N8 Si3 Zr3 in No. 146, neutral interstitial fluorine atom, 28 atoms per supercell; PBE; calculated widest gap in the density of states around EF: 1.239 eV; calculated energy gap between occupied and unoccupied states: 0.787 eV
ordered In0.5Ga0.375Al0.125N in No. 8, neutral gallium vacancy (site 3 of 3), 32 atoms per supercell; PBEsol (remark: doubtful: the moment doesn't fit the electron count, so bands are partly filled on this k-mesh); net magnetic moment of the simulation cell (spin only): 2.814 μ_B; maximum spin magnetic moment on a single atom: 0.516 μ_B